crystal	system	method	remark	result
α-quartz SiO2	C_Si-K_i pair, charge +1, C1 symmetry, local vibrational mode: the 3rd highest of 4, in a phonon gap	DFT (r2SCAN)	may depend on the cell's size and k-points	KE(O)/KE(mode) for O at 1.36 Å from defect C (higher ratio of 2 such atoms) 0.29; fraction of the mode's kinetic energy localized on the defect's C atom 0.21; KE(O)/KE(mode) for O at 1.43 Å from defect C (higher ratio of 2 such atoms) 0.16; mode kinetic energy fraction on the larger contributor of 2 nearby Si atoms 0.10; fraction of the mode's kinetic energy on a nearby Si atom (smaller contribution of 2 such atoms) 0.07; kinetic energy distribution (KED) fraction for the more weakly contributing of 2 O atoms located 1.36 Å from the defect C 0.05
one silver atom on free-standing graphene with a six-atom hole (one ring) whose 6 rim atoms each carry one fluorine atom	at the transition state for passing through	r²SCAN+rVV10	-	atom–sheet distance, measured from the sheet's mid-plane 0.04 angstrom; QTAIM charge of Ag 0.75 e; Hirshfeld spin moment of Ag 0.00 μB; net spin moment 0 μB; shortest Ag–C distance d_min 2.13 angstrom; E_def of the sheet 4.00 eV